Task: estimate the r2SCAN meta-GGA result for a neutral Al vacancy (next to 11 Al and 1 Pt) in PtAl8 [I4/mmm] (27-atom cell, Al-rich) (remark: doubtful).
Answer: formation energy 0.8 eV